DFT results

rev-vdW-DF2 predicts that PbSiCSn (space group P3m1) has a formation energy per atom of 0.6 eV per atom.